First-principles data

Task: estimate the r2SCAN result for Ta2Cr3Mn (R-3m, no. 166).
Answer: unsigned quadrupole coupling constant (QCC) of Cr 4.90 MHz, maximum chromium nuclear quadrupole resonance (NQR) frequency 2.69 MHz, V_zz(Mn) -1.67 ×10²¹ V/m², electric field gradient asymmetry η at the manganese nucleus 0.47, unsigned quadrupole coupling constant (QCC) of Mn 13.3 MHz and maximum manganese nuclear quadrupole resonance (NQR) frequency 3.84 MHz

Q: What does r2SCAN+rVV10 give for RbGaBr3 (P2_1/c, no. 14)?
A: The unsigned quadrupole coupling constant (QCC) of Ga is 37.3 MHz and the maximum gallium nuclear quadrupole resonance (NQR) frequency is 18.9 MHz.